Simulation summary

At the HSE level, cubic BAs (space group F-43m) shows a median optical excitation energy of 6.738 eV.